When the (10-11) surface of Na2ThAs2 in P-3m1 (17.2 Å film) is calculated with r2SCAN, the valence band maximum below the vacuum level is 4.50 eV.